Simulation summary

Within r2SCAN+rVV10, the reaction SiMe3(NHSiMe3) → Si2C5H16N* + CH3* (SiMe3(NHSiMe3) = hexamethyldisilazane) on bare Ru(0001) (1.01 nm² cell) (remark: not checked against measurements) is found to have a reaction energy (from the separated reactants to the adsorbed products, with the surface annealed) of -2.57 eV.

Within rev-vdW-DF2//r2SCAN+rVV10, the reaction Ru(tmm)(CO)3 → Ru(tmm)(CO)2* + CO (Ru(tmm)(CO)3 = tricarbonyl(trimethylenemethane)ruthenium) at a full inhibitor layer of butyltrihydroxysilane (bound by Si(nBu)(OH)3 → SiC4H11O3* + H*; 2.8 per nm²), less one molecule per cell, on methylated amorphous SiO2 (a model of SiOCH), with 2.8 Si-CH3 and 1.4 OH per nm² (1.45 nm² cell) (remark: not checked against measurements; one patch of a glass that a learned potential made; the slab may have a lower form) is found to have a reaction energy (from the separated reactants to the adsorbed products) of 1.22 eV and a reaction energy (from the separated reactants to the separated products) of 1.40 eV.

the elementary step (CH₃)₃CN* + O* → CH₃C(CH₂)(CH₃)N* + OH* on Mo(111) was studied in r2SCAN+rVV10//rev-vdW-DF2 (remark: not checked against measurements), where its reaction energy (each species adsorbed separately) equals 0.36 eV.